- Rb2AuI in P4/mmm: HSE06 formation energy -0.9 eV/atom
- MnIn2S2Se2 in P1: SevenNet-l3i5 (machine-learned potential) formation energy -0.6 eV/atom
- NaAgAl2S4 in I-4: LDA formation energy -1.1 eV/atom
- Eu3Sn2Se2Te3 in R3m: PBEsol formation energy -1.2 eV/atom
- Zr6PdSi2 in P-62m: HSE06 formation energy -0.7 eV/atom
- Ba2ZnSi in Amm2: vdW-DF2 formation energy -0.4 eV/atom
- LaYC4 in Cmmm: PBEsol formation energy -0.1 eV/atom
- HfMo5Ge2 in P-4m2: MS-B86bl formation energy -0.2 eV/atom